DFT results

r2SCAN run on TiRe2FeAl2 [C2/m] finished: ρ = 10.37 g/cm^3, ΔE vs. competing phases = 175 meV atom⁻¹, cohesive energy Ec = 5.49 eV per atom, total density of states (TDOS) at EF = 0.53 per eV per atom
r2SCAN+rVV10 run on orthorhombic Y2AlO4I [Pbcm] finished: ρ = 5.57 g/cm^3, ΔE vs. competing phases = 141 meV atom⁻¹, cohesive energy Ec = 6.48 eV per atom
PBEsol run on rhombohedral La6Cu7GaO14 [R-3] finished: ρ = 5.62 g/cm^3, ΔE vs. competing phases = 90 meV atom⁻¹
r2SCAN+rVV10 run on Bi2Sc3SbO12 [P2/c] finished: ρ = 6.55 g/cm^3, ΔE vs. competing phases = 25 meV atom⁻¹, cohesive energy Ec = 5.35 eV per atom
r2SCAN run on Y14Ag2IrO14I19 [P-1] finished: ρ = 5.34 g/cm^3, cohesive energy Ec = 5.20 eV per atom
r2SCAN run on SrLaCu4 [P6/mmm] finished: ρ = 6.20 g/cm^3, cohesive energy Ec = 3.66 eV per atom, total density of states (TDOS) at EF = 0.674 per eV per atom
r2SCAN+rVV10 run on trigonal K3CaY3Sc6Ni6Bi8Se3 [P3m1] finished: ρ = 6.23 g/cm^3, ΔE vs. competing phases = 54 meV atom⁻¹, cohesive energy Ec = 4.36 eV per atom, total density of states (TDOS) at EF = 0.13 per eV per atom
r2SCAN+rVV10 run on hexagonal Mg2CoGa [P63/mmc] finished: ρ = 4.46 g/cm^3, ΔE vs. competing phases = 124 meV atom⁻¹, cohesive energy Ec = 2.93 eV per atom, total density of states (TDOS) at EF = 0.53 per eV per atom
r2SCAN run on orthorhombic AgCdF3 [Pnma] finished: ρ = 6.25 g/cm^3, ΔE vs. competing phases = 35 meV atom⁻¹, cohesive energy Ec = 3.24 eV per atom
r2SCAN run on monoclinic Co4IrPd4 [C2/m] finished: ρ = 11.80 g/cm^3, cohesive energy Ec = 4.66 eV per atom, total density of states (TDOS) at EF = 0.676 per eV per atom
r2SCAN+rVV10 run on rhombohedral CsLi2Bi [R-3m] finished: ρ = 4.41 g/cm^3, ΔE vs. competing phases = 6 meV atom⁻¹, cohesive energy Ec = 2.25 eV per atom
r2SCAN+rVV10 run on orthorhombic Ac4TeSeS4 [Pmma] finished: ρ = 6.37 g/cm^3, ΔE vs. competing phases = 62 meV atom⁻¹, cohesive energy Ec = 5.67 eV per atom
r2SCAN+rVV10 run on monoclinic B2TeF6 [P21] finished: ρ = 2.85 g/cm^3, cohesive energy Ec = 4.91 eV per atom
r2SCAN run on Sn3GeMo4O16 [Pm] finished: ρ = 4.21 g/cm^3, ΔE vs. competing phases = 126 meV atom⁻¹, cohesive energy Ec = 5.26 eV per atom
r2SCAN run on orthorhombic ZnBeTe2 [Pmn21] finished: ρ = 5.35 g/cm^3, ΔE vs. competing phases = 27 meV atom⁻¹, cohesive energy Ec = 2.94 eV per atom
r2SCAN+rVV10 run on monoclinic Sr2SiS4 [P21/m] finished: ρ = 3.26 g/cm^3, cohesive energy Ec = 4.84 eV per atom [measured: density 3.23 g/cm³ (monoclinic, X-ray density)]
r2SCAN run on rhombohedral TlIrS2 [R-3m] finished: ρ = 9.32 g/cm^3, ΔE vs. competing phases = 40 meV atom⁻¹, cohesive energy Ec = 4.21 eV per atom
r2SCAN run on RaNb2O3 [I4/mmm] finished: ρ = 7.95 g/cm^3, cohesive energy Ec = 6.15 eV per atom, total density of states (TDOS) at EF = 0.42 per eV per atom
r2SCAN+D4 run on rhombohedral Hf2(OH)2C [R-3m] finished: ρ = 9.52 g/cm^3, total density of states (TDOS) at EF = 0.156 per eV per atom
r2SCAN run on cubic Hf4C3 [Pm-3m] finished: ρ = 12.62 g/cm^3, ΔE vs. competing phases = 132 meV atom⁻¹, cohesive energy Ec = 7.75 eV per atom, total density of states (TDOS) at EF = 0.20 per eV per atom
r2SCAN run on BiCuI4 [P4122] finished: ρ = 5.59 g/cm^3, ΔE vs. competing phases = 42 meV atom⁻¹, cohesive energy Ec = 2.25 eV per atom
r2SCAN+rVV10 run on In5P18 [P3m1] finished: ρ = 3.95 g/cm^3, ΔE vs. competing phases = 131 meV atom⁻¹, cohesive energy Ec = 3.38 eV per atom, total density of states (TDOS) at EF = 0.31 per eV per atom
r2SCAN run on rhombohedral Ti2Pt3B6 [R-3m], ISPIN = 1 finished: ρ = 11.16 g/cm^3, cohesive energy Ec = 6.28 eV per atom, total density of states (TDOS) at EF = 0.419 per eV per atom
r2SCAN run on trigonal NaLiZnTe2 [P3m1] finished: ρ = 4.43 g/cm^3, ΔE vs. competing phases = 14 meV atom⁻¹, cohesive energy Ec = 2.65 eV per atom